{"compound": "rutile-type ZrO2", "system": "(1 0 0) slab, 9.8 Å slab", "method": "PBE", "ionization potential [eV]": 7.54}
{"compound": "HfZr4C2N3", "space_group": "#8", "system": "phosphorus dopant on a carbon site (P_C) (next to 2 Hf and 4 Zr), 1/6 substitution", "method": "SevenNet-l3i5 (machine-learned potential)", "substitutional energy [eV]": 0.50}
{"compound": "ScIn2N3 (scandium indium nitride)", "space_group": "#36", "system": "(1 0 0) slab, 10.7 Å slab", "method": "LDA", "calculated band-gap energy [eV]": 1.14}
{"compound": "Si2CGe", "space_group": "#25", "method": "GFN1-xTB (tight binding)", "average DOS within approximately ±0.4 eV of the Fermi level [states/eV per atom]": 0.150}
{"compound": "Pb2ZrTiO6 (lead zirconium titanium oxide)", "space_group": "#38", "system": "(0 1 0) slab, 4.0 Å slab", "method": "LDA", "remark": "doubtful: it includes the strain energy of another functional's geometry", "surface energy σ [J/m2]": 1.27}
{"compound": "NaBiS2", "system": "(11-20) film, about 8 Å thick ({110} on the underlying cubic axes), with Sb for the outermost Bi", "method": "HSE06", "calculated Eg (direct) [eV]": 2.603}
{"compound": "GaAl4As4Sb", "space_group": "#160", "system": "(11-20) slab, 6.1 Å slab", "method": "PBE", "ionization potential [eV]": 4.97}
{"compound": "AuCu3-type LaPd3", "system": "(1 1 1) slab, 7.3 Å slab", "method": "r2SCAN", "surface energy σ [J/m2]": 1.23}